First-principles data

alpha-germanium selenide by optB86b-vdW -> magnetic moment 0.0 μB/atom
CrFe4Sb4Ta3 (P-43m) by r2SCAN meta-GGA -> magnetic moment 0.1 μB/atom
PdPt2Zr (P4/mmm) by r2SCAN meta-GGA -> magnetic moment 0.0 μB/atom
NO15W6 (Pm) by r2SCAN meta-GGA -> magnetic moment 0.0 μB/atom
Ga3Mo2Se7 (P-6) by r²SCAN+rVV10 -> magnetic moment 0.0 μB/atom
Ga2Se5 (Pnnm) by r²SCANh -> magnetic moment 0.0 μB/atom
Li3Nb7Pd2 (P4/mmm) by r2SCAN meta-GGA -> magnetic moment 0.0 μB/atom
CsIBr2 (cesium dibromoiodide) (P6_3/mmc) by HSE06+D3 -> magnetic moment 0.0 μB/atom
B2LaO6Ti (P-1) by r²SCAN+U (remark: the magnetic order is undecided) -> magnetic moment 0.1 μB/atom
BeCo2O4 (Fd-3m) by r2SCAN meta-GGA -> magnetic moment 0.0 μB/atom
Ca2Ru2O7 (Ima2) by r2SCAN meta-GGA -> magnetic moment 0.0 μB/atom
Zr4VSi3 (I4/mcm) by r2SCAN meta-GGA -> magnetic moment 0.0 μB/atom
AlV3O6F2 (C2/m) by r²SCAN+U -> magnetic moment 0.3 μB/atom
GeMg14O13 (R-3m) by r2SCAN meta-GGA -> magnetic moment 0.0 μB/atom
Bi2GaO5 (C2/c) by r2SCAN meta-GGA -> magnetic moment 0.0 μB/atom
InPb (P63/mmc) by r2SCAN meta-GGA -> magnetic moment 0.0 μB/atom
Al6Ba3Ge2O16 (C2) by r2SCAN meta-GGA -> magnetic moment 0.0 μB/atom
Be2C2Sc (P-3m1) by optB86b-vdW -> magnetic moment 0.0 μB/atom
C7Ti8 (Fm-3m) by r2SCAN meta-GGA -> magnetic moment 0.0 μB/atom
AgSe2Zn (P-4m2) by r2SCAN meta-GGA -> magnetic moment 0.0 μB/atom
LiAlTiO4 (Imma) by HSEsol -> magnetic moment 0.0 μB/atom
Nd4O5Se (P-3m1) by r²SCAN+rVV10 (remark: 4f moments left out) -> magnetic moment 0.0 μB/atom
CsGaTe2 (C2/c) by vdW-DF-cx -> magnetic moment 0.0 μB/atom
FO4PSn (Pnma) by r²SCAN+rVV10 -> magnetic moment 0.0 μB/atom